First-principles data

## HgCd2S2Se in Cmc2_1, no. 36
DFT-PBEsol results
cell volume per atom: 26.1 Å³ per atom

## Ga2Ir4Ca4SiGe in I4mm, no. 107
r2SCAN+SOC results
cell volume per atom: 20.5 Å³ per atom

## RuPt8 in I4/mmm, (110) surface, 5.9 Å film
DFT-r2SCAN results
theoretical bandgap: 0.00 eV

## VIr2Al8 in Immm, (001) surface, 16.6 Å film
DFT (LDA) results
work function Φ: 4.87 eV